| formula | symmetry | system | functional | remark | result |
|---|---|---|---|---|---|
| Ir8Li3HgGe4 | I4/mmm | - | r²SCAN+SOC | - | mean atomic volume 13.9 Å³ per atom |
| ZrPdAuPb | F-43m | - | PBEsol | doubtful: the cell is unstable against strain in DFT | c11 120.6 GPa; c12 136.7 GPa; c44 45.22 GPa |
| Hf3InP | Cmcm | +1.6% uniaxial strain along [010] | r²SCAN | - | d_max from Hf to its first coordination shell 2.509 Å |
| NaSbV4O12 | P-1 | +2% biaxial strain in the (001) plane | vdW-DF-cx | - | calculated bandgap 1.60 eV |
| NbHfPt2S8 | C2/m | - | rev-vdW-DF2 | doubtful: it includes the strain energy of another functional's geometry | E_f -0.99 eV atom⁻¹ |
| Cu2ZnGeTe4 | I-4 | under 1.5 GPa | vdW-DF2 | - | calculated bandgap 0.00 eV |
| CdSiP2 | I-42d | -0.8% uniaxial strain along [110] | r²SCAN | - | mean atomic volume 21.2 Å³ per atom |
| Ga5N2PAs2 | R3m | -1.6% isotropic strain within the (0001) plane | PET-OMat-S (machine-learned potential) | - | mean atomic volume 17.7 Å³ per atom |
| MgAg2TiSe4 | I-4 | - | PET-OMat-S (machine-learned potential) | - | Hill shear modulus 10.94 GPa; Young's modulus (Voigt–Reuss–Hill average) 30.47 GPa; c11 58.06 GPa; c12 42.28 GPa; c13 41.79 GPa; c33 55.54 GPa |
| V2Cu3Ni3 | Pmmm | uniaxial [010] strain of +2.4% | TASK | - | calculated bandgap 0.00 eV |
| hexagonal tungsten silicide | P6222 | uniaxial [1-100] strain of -1.6% | PBEsol | - | strain energy 4.552 meV/atom; uniaxial stress (tension positive) -6.927 GPa |
| ordered Ga0.875Al0.125Se | P3m1 | - | rSCAN | - | calculated direct gap E_g,dir 1.480 eV |